Calculated properties

When W<sub>3</sub>Be<sub>2</sub>B<sub>2</sub> [Immm] is calculated with DFT-r2SCAN, the bulk modulus is 300 GPa.
When the (041) Mn<sub>2</sub>Pt<sub>5</sub>Zn surface [Pbam] is calculated with DFT-r2SCAN, the surface energy is 1.72 J/m2.